ZnF2(110), ligand transfer F* + GaCl3 → Cl* + GaFCl2, which hands Cl to a top Zn atom (originally bonded to 5 F), 1.65 nm² cell by RPBE//r2SCAN+rVV10 (remark: not checked against measurements) → binding energy of the reactant on the surface before reaction (negative if bound) -0.30 eV, E_rxn, isolated reactants to isolated products 0.25 eV
4H-SiC(0001), with one OH on each top Si atom, band of the O-H stretch of weakly hydrogen-bonded OH bonded to Hf and Si (one mode per cell) at the reacting site after the step O-H* + HfCl4 → O-HfCl3* + HCl, 1.0 nm² cell by r2SCAN+rVV10 (remark: not checked against measurements; an idealized termination; the product may have lower forms) → out-of-plane IR intensity per cell 2.1 km/mol
As vacancy in the interfacial region of pseudomorphic In0.5Al0.5As on In0.5Ga0.5As(001), 3.7 Å into the In0.5Ga0.5As from interface 1, at a site bonded to 2 Ga + 2 In, Fermi level at the VBM of In0.5Ga0.5As, against grey As by DFT (r2SCAN) (remark: one site in one model; not converged with the cell's size; not checked against measurements) → formation energy, charge state -1 3.28 eV
(001)-oriented polar orthorhombic Hf0.5Zr0.5O2 (space group Pca2_1) between short-circuited titanium-terminated TiN(111) electrodes, 8 cation planes thick, ordered alloy, rock-salt TiN strained to fit the film, abrupt single-domain model, polarization counted from cubic fluorite, with 1/2 H added for each outermost cation at its top interface, polarized away from the top interface, planes counted from the interface that the polarization points away from by r2SCAN+rVV10 (remark: not checked against measurements; the film became distorted at an interface) → average Bader charge of the cations in cation plane 1 2.33 e, average Bader charge of the cations in cation plane 2 2.66 e, average Bader charge of the cations in cation plane 3 2.67 e, average Bader charge of the cations in cation plane 4 2.67 e, average Bader charge of the cations in cation plane 5 2.67 e, average Bader charge of the cations in cation plane 6 2.64 e